Computed values

Formula & Space group & System & Functional & Result \\
\hline
IrRu3O8 & C2/m & under biaxial strain of -1.5% in the (001) plane & GGA-PBEsol & density of states within about 0.4 eV of the Fermi level 0.561 states/eV per atom; energy relative to the unstrained cell 4.490 meV/atom; mean in-plane stress, positive in tension -4.513 GPa \\
GaIn3Te2Se2 & C2 & - & PET-MAD-S 1.6 (machine-learned potential) & energy of formation -0.48 eV per atom \\